Calculated properties

compound & space group & system & method & near-Fermi-level density of states (DOS, window half-width ≈ 0.2 eV) [states/eV per atom] & spin polarization around the Fermi energy [%] & maximum local spin moment [Bohr magnetons] \\
\hline
Mn3WP2As2 & Pm & +2.4% biaxial strain in the (001) plane & DFT-LDA & 0.630 & -14.18 & 1.928 \\